Computed values

r2SCAN+rVV10 run on ClF3/a-SiO2 with 4.1 surface Si-CH3 groups per nm², coverage 0.69 per nm², intact (remark: one small patch, and a learned potential made the glass; at best metastable, as a reacted form is lower in r2SCAN+rVV10) finished: total Bader charge summed over the adsorbate atoms, net of nuclear charge = -0.06 e, VL shift upon adsorption = 0.13 eV
rev-vdW-DF2 run on Ru(chd) adsorbed on Ru(0001) precovered with 7.5 CO per nm², 1.59 nm² cell, chd: 1,3-cyclohexadiene finished: q_Bader(ads) = 0.46 e, adsorbate-induced work function change = -0.71 eV, upper end of the adsorbate's harmonic vibrational spectrum = 3113 cm-1
r2SCAN+rVV10 run on adsorbed HF on bare Mo(110), coverage 0.89 per nm², intact (remark: at best metastable, as a reacted form is lower in r2SCAN+rVV10) finished: total Bader charge summed over the adsorbate atoms, net of nuclear charge = -0.11 e, work function shift upon adsorption = -0.02 eV
rev-vdW-DF2 run on RhCp(CO) adsorbed on Rh(111) finished: q_Bader(ads) = -0.34 e, ΔΦ (after minus before adsorption) at one adsorbate per 1.01 nm² = -0.76 eV, upper end of the adsorbate's harmonic vibrational spectrum = 3091 cm-1